Task: estimate the r2SCAN+rVV10 with HSE06 band edges result for a PtTeSe/GaSe van der Waals heterostructure.
Answer: conduction band offset of PtTeSe with respect to GaSe -1.111 eV

Task: estimate the r2SCAN with HSE06 band edges result for Bi/ZnO(10-10) (remark: this method failed its lab check).
Answer: ΦBn 0.25 eV and ΦBp 2.25 eV